According to r2SCAN, D0a NbNi₃ (for T = 600 K) (remark: metallic, and in good metals electrons carry most of the heat; by r2SCAN, their part is 30 W/(m K) at 300 K; the lattice part leaves out scattering by electrons, so may be too high) has a lattice thermal conductivity (a) of 6.8 W/(m K), a lattice thermal conductivity (b) of 7.8 W/(m K) and a lattice thermal conductivity (c) of 6.0 W/(m K). According to r²SCAN+U, NiTa2O6 (P321) (at 300 K) has a lattice thermal conductivity of 7.6 W/(m K), an isotopically pure lattice thermal conductivity of 7.6 W/(m K), a lattice thermal conductivity in 100 nm grains of 4.2 W/(m K), a lattice thermal diffusivity of 2.7 mm²/s, an isochoric heat capacity of 2.84 MJ/(m³ K) and a heat capacity weighted anharmonic linewidth percent of frequency of 1.7. At the r2SCAN level, HfP₂S₆ (P4₂/m, tetragonal) (for T = 300 K) shows a lattice thermal conductivity of 1.4 W/(m K), an isotopically pure lattice thermal conductivity of 1.4 W/(m K), a lattice thermal conductivity in 100 nm grains of 0.93 W/(m K), a lattice thermal diffusivity of 0.99 mm²/s, an isochoric heat capacity of 1.44 MJ/(m³ K) and a heat capacity weighted anharmonic linewidth percent of frequency of 4.0. According to r2SCAN, Ba₃Rh₂HfO₉ (P-3m1, trigonal) (for T = 300 K) (remark: metallic, and in good metals electrons carry most of the heat; the lattice part leaves out scattering by electrons, so may be too high) has a lattice thermal conductivity (a) of 4.3 W/(m K), a lattice thermal conductivity (b) of 4.3 W/(m K) and a lattice thermal conductivity (c) of 4.2 W/(m K). At the r2SCAN level, Na₂TeO₄ (Pbcn, orthorhombic) (for T = 300 K) shows a lattice thermal conductivity (a) of 1.1 W/(m K), a lattice thermal conductivity (b) of 0.90 W/(m K) and a lattice thermal conductivity (c) of 2.2 W/(m K). According to r²SCAN+rVV10, KTbS2 (R-3m) (at 600 K) has a lattice thermal conductivity of 2.4 W/(m K), an isotopically pure lattice thermal conductivity of 2.4 W/(m K), a lattice thermal conductivity in 100 nm grains of 1.9 W/(m K), a lattice thermal diffusivity of 1.5 mm²/s, an isochoric heat capacity of 1.59 MJ/(m³ K) and a heat capacity weighted anharmonic linewidth percent of frequency of 3.4. According to r2SCAN, LiCaSb (Pnma, orthorhombic) (for T = 600 K) has a lattice thermal conductivity (a) of 2.0 W/(m K), a lattice thermal conductivity (b) of 2.0 W/(m K) and a lattice thermal conductivity (c) of 1.4 W/(m K). At the r2SCAN level, AuScS₂ (R-3m, rhombohedral) (for T = 600 K) shows a lattice thermal conductivity (a) of 3.1 W/(m K), a lattice thermal conductivity (b) of 3.1 W/(m K) and a lattice thermal conductivity (c) of 4.3 W/(m K). At the r2SCAN level, Mg₃Ta₂O₈ (C2/c, monoclinic) (for T = 600 K) shows a lattice thermal conductivity of 2.9 W/(m K), an isotopically pure lattice thermal conductivity of 2.9 W/(m K), a lattice thermal conductivity in 100 nm grains of 2.4 W/(m K), a lattice thermal diffusivity of 0.94 mm²/s, an isochoric heat capacity of 3.07 MJ/(m³ K) and a heat capacity weighted anharmonic linewidth percent of frequency of 4.3. According to r²SCAN+rVV10, CdGa₄Sb₄Se (R3m, rhombohedral) (for T = 600 K) has a lattice thermal conductivity (a) of 5.3 W/(m K), a lattice thermal conductivity (b) of 5.3 W/(m K) and a lattice thermal conductivity (c) of 3.3 W/(m K). According to r²SCAN+U, Mg2Co3O8 (P-1) (at 600 K) has a lattice thermal conductivity (a) of 9.7 W/(m K), a lattice thermal conductivity (b) of 10 W/(m K) and a lattice thermal conductivity (c) of 7.2 W/(m K). At the r2SCAN level, Gd₂GeO₅ (Pnma, orthorhombic) (for T = 300 K) shows a lattice thermal conductivity (a) of 5.5 W/(m K), a lattice thermal conductivity (b) of 8.8 W/(m K) and a lattice thermal conductivity (c) of 4.9 W/(m K). At the r2SCAN level, full-Heusler Fe₂TiSi (for T = 300 K) shows a lattice thermal conductivity of 79 W/(m K), an isotopically pure lattice thermal conductivity of 99 W/(m K), a lattice thermal conductivity in 100 nm grains of 46 W/(m K), a lattice thermal diffusivity of 25 mm²/s, an isochoric heat capacity of 3.10 MJ/(m³ K) and a heat capacity weighted anharmonic linewidth percent of frequency of 0.14. According to r2SCAN, Ga₂GeO₄ (Ama2, orthorhombic) (for T = 600 K) has a lattice thermal conductivity (a) of 1.7 W/(m K), a lattice thermal conductivity (b) of 1.7 W/(m K) and a lattice thermal conductivity (c) of 2.8 W/(m K). According to r²SCAN+U, Mn₂FeSbO₆ (P2₁/c, monoclinic) (for T = 600 K) has a lattice thermal conductivity (a) of 1.9 W/(m K), a lattice thermal conductivity (b) of 2.1 W/(m K) and a lattice thermal conductivity (c) of 2.0 W/(m K). At the r2SCAN level, CsNaTiO3 (Cmcm) (at 300 K) shows a lattice thermal conductivity of 4.5 W/(m K), an isotopically pure lattice thermal conductivity of 4.5 W/(m K), a lattice thermal conductivity in 100 nm grains of 3.5 W/(m K), a lattice thermal diffusivity of 2.1 mm²/s, an isochoric heat capacity of 2.14 MJ/(m³ K) and a heat capacity weighted anharmonic linewidth percent of frequency of 2.7.